We ran TASK on O vacancy near the amorphous Al₂O₃/amorphous InGa₃Zn₂O₈ interface (2.0 Å into the a-Al₂O₃ from interface 1) (remark: one site in one model; one charge is only metastable; includes a wider rearrangement of the stack; an unsure charge correction; a lower structure may be missing; the same calculation in HSE06 missed its lab check) and found that its thermodynamic charge-state transition energy (+2/+1) measured from the valence band top of amorphous InGa₃Zn₂O₈ is 3.30 eV.